Calculated properties

Ca4SeSF4 in Cmmm, orthorhombic / r2SCAN / mh* (harmonic average over directions) 0.806 m_e / maximum phonon frequency at Γ (simulation cell) 410.0 cm-1 / ΔE_mix vs. I4/mmm Ca2SeF2 and I4/mmm Ca2SF2 3.153 meV/atom
CsRbAuF6 in Cm, monoclinic / OFR2 (remark: doubtful: it includes the strain energy of another functional's geometry) / ΔHf -1.9 eV atom⁻¹